DFT results

Ti4N3 [Cmmm] by r2SCAN => density of electronic states g(E) within roughly 0.2 eV on either side of the Fermi level 0.505 states/eV per atom
ZrPtS4 [C2/m] by BEEF-vdW (remark: doubtful: it relaxed to a cell whose proportions differ from the given one's by over 8%) => mean atomic volume 23.0 Å^3/atom
TaNb [Cmme] by PBEsol => enthalpy of formation 0.00 eV atom⁻¹
monoclinic Ag2 Hg1 S2 Se2 Sn1 [C2, no. 5] by HSE06 => m<sub>e</sub>* 0.09 m_e
orthorhombic As1 In3 S2 [Immm, no. 71], lattice parameters set to Sc<sub>3</sub>AsS<sub>2</sub> values by HSE06 => density of electronic states g(E) within roughly 0.2 eV on either side of the Fermi level 0.214 states/eV per atom
WRuAl2 [Ama2], on the lattice of WRuIr2 by r2SCAN => avg. NN distance r<sub>NN</sub> 2.590 angstrom, average nearest-neighbor distance at the 12-coordinate Al site 2.719 angstrom
tetragonal C2 Ge1 La2 Si3 W4 [I4mm, no. 107] by PBEsol => longitudinal acoustic velocity (polycrystalline average) 5.827 km s⁻¹, transverse wave speed c<sub>T</sub> in a polycrystalline solid 3.407 km s⁻¹, elastic-constant Debye temperature T<sub>D</sub> 444.7 K
hexagonal Al2 Cu3 Y1 [P6/mmm, no. 191] by r2SCAN => mean atomic volume 15.7 Å^3/atom